crystal; case; method; remark; result
F on O's site in amorphous InGaZnO4; at an O site originally bonded to Ga at 1.86 Å, Ga at 1.90 Å, Zn at 2.06 Å, In at 2.29 Å, Fermi level at the conduction band minimum, against ½F2 and ½O2; HISS; "a learned potential made the glass; not checked against measurements; one site in one model; the ion has left its site, so it's more like an interstitial near a neutral vacancy"; energy of formation for charge state -1 0.78 eV
amorphous Al2O3 surface bearing 7.2 OH groups per nm²; reaction O-H* + Ru(EtCp)(dmpd) → O-Ru(dmpd)* + EtCpH (Ru(EtCp)(dmpd) = (2,4-dimethylpentadienyl)(ethylcyclopentadienyl)ruthenium), 1.11 nm² cell; HSE06-D3(BJ)//r²SCAN+rVV10; "r2SCAN+rVV10 missed its lab check on barriers; crowded by its periodic images; one patch of a glass that a learned potential made; the slab has a lower form"; "energy barrier with respect to the adsorbed state 2.01 eV; transition-state energy relative to the separated reactants 0.64 eV"